compound & space group & system & theory & remark & result \\
\hline
surface reaction Ta(NH3)Br(a) → Ta(NH2)Br(a) + H(a) on the N termination of ε-TaN(10-11) & - & - & optB88-vdW//rev-vdW-DF2 & the same calculation in rev-vdW-DF2 missed its lab check & energy barrier for the surface reaction from the adsorbed initial state 0.61 eV \\
H segregated at the Σ7 (321)[-111] symmetric tilt grain boundary in fcc Rh & - & 1 solute atom per 0.81 nm² & r²SCAN & only its sign was checked against measurements; the host has moments that may be an artifact & effect of solute on work of separation, per solute atom, Rice-Wang (positive = cohesion-enhancing, negative = embrittling), ground-state solute site on either fracture surface -0.65 eV; W_sep(segregated) − W_sep(clean), solute at the lowest-energy site on either fracture surface -0.13 J/m² \\
4H-CSi & - & zinc-for-carbon substitution, 4H polytype, C(h) site, q = -1, 1 unpaired electron, no phonon-carrier scattering, directionally averaged & HSE06 (partly with r2SCAN force constants) + T-matrix and Boltzmann transport & the same calculation in r2SCAN missed its lab check on dopants that give free carriers; the defect's scattering is probably a little low; leaves out scattering by the defect's spin or reorientation; rough, as its electronic state depends on the k-points & κL at 300 K with 1 × 10¹⁷ defects/cm³ 464 W/m-K; lattice thermal conductivity at 300 K for a defect concentration of 1 × 10¹⁸ cm⁻³ 416 W/m-K; lattice thermal conductivity at 300 K for a defect concentration of 1 × 10¹⁹ cm⁻³ 264 W/m-K; lattice thermal conductivity κL (300 K, 1e20 defects/cm³) 100 W/m-K \\
single K atom on suspended single-layer 1T-ZrS2 with one V_S in the top face & - & adsorption from the upper side, 47 sheet atoms per supercell & r2SCAN+rVV10 & the spin state depends on the k-mesh & HOMO energy relative to the vacuum level on the atom's side -4.28 eV; E_LUMO vs. vacuum level on the side with the atom -4.19 eV \\
Cu2O(100) with 5.6 bridging OH per nm² (a model of copper's native oxide) & - & reaction C4H9S* + H2O → BuSH + OH* at a full inhibitor layer of butanethiol (bound by BuSH + OH* → C4H9S* + H2O; 5.6 per nm²), 1.43 nm² cell, gas at 10 Pa & transition-state theory on optB88-vdW//r2SCAN+rVV10 & r2SCAN+rVV10 missed its lab check on layers' densities and losses & activation energy of the reaction from the adsorbed state, from the local Arrhenius slope at 250 °C 1.94 eV; log10 of the rate constant from the adsorbed state in s⁻¹ at 250 °C -9.0; base-10 logarithm of the reactive sticking coefficient, 250 °C -21.7 \\
metal-ferroelectric-metal stack of (001)-oriented Pca2_1 Hf0.5Zr0.5O2 and Si-terminated CoSi2(001) at zero bias & - & 8 cation planes thick, ordered alloy, fluorite-type CoSi2 strained to fit the film, abrupt single-domain model, polarization counted from cubic fluorite, with 1 O removed for each outermost cation at its top interface & PBEsol on r2SCAN+rVV10 geometries & not checked against measurements; the electrode is strained by up to 5.1%; such voltages were far off in lab checks, mostly with the wrong sign & (φn^top − φn^bottom)/e at zero displacement field -0.41 V \\
symmetric [1-10] tilt boundary Σ19 (116) with Mn solute in its core in body-centred cubic Mo & - & solute coverage of 1.63 nm⁻² & r²SCAN & this method missed its lab check & impurity segregation energy at its preferred segregation site, relative to its preferred site in bulk molybdenum (negative if bound) -0.77 eV \\
Ir & Fm-3m, no. 225 & vacancy & PBEsol & the same calculation in r2SCAN missed its lab check on diffusion in compounds, but not in pure metals & activation barrier for hopping 2.80 eV; total diffusion activation energy (formation + migration) 4.69 eV \\
amorphous SiO2 with 4.1 OH per nm² & - & Ru atom (in a molecule with no bond to the surface; bonded to 10 C) of intact adsorbed RuCp2, coverage 0.69 per nm² & r2SCAN+rVV10 & one small patch, and a learned potential made the glass; the surface is metastable, as it has a lower form & smallest bonded Ru–C distance 2.18 Å; largest bond length d(Ru–C) 2.20 Å; Δz above the uppermost heavy atom of the adsorbate-free surface 1.3 Å \\
perovskite-type GdScO3 & - & pseudomorphic (001) layer, equibiaxial strain +1%, crystal symmetry P21/m & HSE06 on r2SCAN+rVV10 geometries & not checked against measurements; 4f levels left out & theoretical electronic band gap 6.3 eV \\
amorphous La2O3 on an amorphous SiO2 substrate & - & model's 6 O atoms bonded to three La in the amorphous La2O3 in a stack & PBEsol on HSE06 geometries & atoms' shifts narrowly missed their lab check; one small model of the interface & mean initial-state ΔBE(O 1s) relative to the a-La2O3 interior average -0.13 eV; initial-state O 1s XPS shift (minimum, referenced to the average peak position inside the amorphous La2O3 film) -0.40 eV; max initial-state ΔEB(O 1s) relative to the average EB inside the amorphous La2O3 0.01 eV \\
monolayer SnSe in the SnS structure & - & biaxial strain ε = -1%, relaxation started from a polar configuration & PBEsol with spin-orbit coupling & not checked against measurements; it has no polar well & energy of the top of the valence band measured from the vacuum level on the upper side, at 0.80 of the distance from Γ to Y -4.036 eV; conduction band minimum relative to the vacuum above (at 0.84 of the way from Γ to X) -3.489 eV \\